Simulation summary

## MgIrAgIn (F-43m), V_Ir⁰ defect, 32-atom cell
DFT-r2SCAN results
average outward displacement of the defect's nearest neighbors: 0.018 angstrom
max. displacement of host atoms: 0.035 angstrom

## ScHfSb (P4/nmm), neutral Sb-on-Sc antisite, 24-atom cell
DFT-r2SCAN results
average outward displacement of the defect's nearest neighbors: 0.092 angstrom
max. displacement of host atoms: 0.099 angstrom

## TiIrSi (Pnma), neutral Ti-on-Ir antisite, 24-atom cell
DFT-r2SCAN results
average outward displacement of the defect's nearest neighbors: 0.073 angstrom
max. displacement of host atoms: 0.128 angstrom

## Ba2Ga3Sn (Pmm2), V_Ba⁰ defect (next to 10 Ga and 2 Sn), 24-atom cell
DFT-r2SCAN results
average outward displacement of the defect's nearest neighbors: 0.052 angstrom
max. displacement of host atoms: 0.134 angstrom

## Ga4Al3P3As4 (Imm2), neutral Al vacancy (site 3 of 3), 28-atom cell
DFT-r2SCAN results
average outward displacement of the defect's nearest neighbors: -0.024 angstrom
max. displacement of host atoms: 0.075 angstrom

## In4P3As (P3m1), V_In⁰ defect (site 4 of 4), 32-atom cell
DFT-r2SCAN results
average outward displacement of the defect's nearest neighbors: -0.162 angstrom
max. displacement of host atoms: 0.378 angstrom

## TiTaNbCo9 (Amm2), neutral Co vacancy (next to 8 Co, 2 Nb and 2 Ti), 24-atom cell
DFT-r2SCAN results
average outward displacement of the defect's nearest neighbors: -0.024 angstrom
max. displacement of host atoms: 0.187 angstrom

## Fe5CoGe6 (P2/m), V_Ge⁰ defect (next to 2 Co and 4 Fe), 24-atom cell
DFT-r2SCAN results
average outward displacement of the defect's nearest neighbors: 0.007 angstrom
max. displacement of host atoms: 0.246 angstrom